Computed values

Crystal; Functional; Remark; ΔH_rxn at 298 K [kJ mol⁻¹]
gas-phase reaction PtCl2(CO)2 → PtCl(CO)2 + Cl; ωB97M(2)//PBE0-D3(BJ); not checked against measurements; 331.6